Simulation summary

PBEsol on HSE06 geometries gives a Ga vacancy with added H (charge -2; 3.0 Å into the amorphous InGa3Zn2O8 from the interface; nearest its centre are H at 0.4 Å, O at 1.2 Å and O at 1.9 Å) in a stack of bilayer of a-HfO₂ on top of a-InGa₃Zn₂O₈ (remark: atoms' shifts narrowly missed their lab check; one small model of the interface; includes a wider rearrangement of the stack; an unsure alignment) an initial-state ΔBE(In 3d) due to the defect (single atom, lower ΔBE of 2 site types 3.0 Å from defect center) of -0.38 eV, an initial-state ΔBE(In 3d) due to the defect (single atom, higher ΔBE of 2 site types 3.0 Å from defect center) of -0.05 eV, a defect-induced initial-state ΔE_B(O 1s) for one atom at a distance of 3.0 Å from the defect center of 0.39 eV, a defect-induced initial-state ΔE_B(O 1s) for one atom at a distance of 3.1 Å from the defect center of 0.17 eV, a defect-induced initial-state ΔE_B(In 3d) for one atom at a distance of 3.2 Å from the defect center of -0.42 eV and a defect-induced initial-state ΔE_B(O 1s) for one atom at a distance of 3.2 Å from the defect center of 0.08 eV.